Computed values

Crystal, Symmetry, Theory, Volume per atom [A^3/atom]
ScRuIrSi₂, I4̄m2, r2SCAN, 15.6
Na₅Pu₃O₁₂, P6̄2m, r²SCAN+U, 13.7